Calculated properties

DFT-r2SCAN run on CoIr4 (space group I4/m), isolated Cu solute atom finished: heat of solution of Cu = 0.27 eV, heat of solution of Cu at saturation = 0.27 eV, change of volume by one atom of Cu = 0.7 Å³, excess of the heat at saturation over that from the element = 0.00 eV
r2SCAN+rVV10, harmonic run on Mg2Ag3 (space group I4/mmm) finished: lowest optical phonon at Γ (negative if imaginary) by r2SCAN = 88 cm⁻¹, highest phonon at Γ without the LO shift by r2SCAN = 249 cm⁻¹, lowest phonon among the waves that double the cell (negative if imaginary) by r2SCAN = 7 cm⁻¹, most imaginary phonon (negative, or 0 if there is none) by r2SCAN = 0 cm⁻¹, top of the phonon spectrum by r2SCAN = 254 cm⁻¹, mean phonon frequency by r2SCAN = 144 cm⁻¹
DFT-r2SCAN run on tetragonal CeC2 (space group I4/mmm) finished: elongation of the equilibrium shape = 1.37, flatness of the equilibrium shape = 1, share of the equilibrium shape on its main form of face = 72 %, mean surface energy of the equilibrium shape = 0.85 J/m², formation energy of a 5 nm particle = -0.187 eV per atom
DFT-HSE06 run on AgZnInSe3 (space group Cm) finished: theoretical band gap = 0.91 eV
DFT-HSE06 run on Sr6ScGa(BO3)6 (space group R-3) finished: theoretical least direct gap = 6.77 eV, theoretical band gap with spin-orbit coupling = 6.67 eV, density = 4.31 g/cm³, energy above competing phases = 2 meV/atom
DFT-r2SCAN run on Rh6CuIn3Ga2 (space group Cmmm), (010) surface finished: surface energy = 1.54 J/m²
HSE06 with spin-orbit coupling where it matters, averaged at 300 K, over all directions run on alpha-BaZn2As2 (space group Pnma) finished: mean hole mass in HSE06 = 0.35 mₑ
DFT-r2SCAN run on Y2TiN3 (space group I4/mmm) finished: formation energy = -1.77 eV per atom
DFT-r2SCAN run on W5N6 (space group P63/mcm), interstitial He finished: binding energy of one added He atom = -1.11 eV, volume that one added He atom takes up = 1.8 Å³, change of the cell's net moment with one He atom added = 0.00 μB
DFT-r2SCAN run on (0001)-oriented Na2Zn3 surface (space group R-3m) finished: work function = 2.66 eV
DFT-r2SCAN run on (100)-oriented spinel NiRh2S4 surface finished: surface energy = 0.79 J/m²
DFT-HSE06 run on CuAl2Cr3S8 (space group R3m) finished: theoretical least direct gap = 2.14 eV
DFT-r2SCAN run on (20-21)-oriented La3AgGeS7 surface (space group P63) finished: surface energy = 0.70 J/m²
DFT-r2SCAN run on (110)-oriented CaPt2Zn4 surface (space group P42/mnm) finished: surface energy = 1.19 J/m²
OFR2 run on Mg4Cu (space group C2/m) finished: theoretical band gap = 0.00 eV
DFT-r2SCAN run on HfMnGe2 (space group Pbam) finished: largest atomic moment = 2.96 μB, magnetisation = 0.00 T, size of the spin polarisation at Fermi level = 0.00 %, lead of parallel spins over the best other order = -28 meV per magnetic atom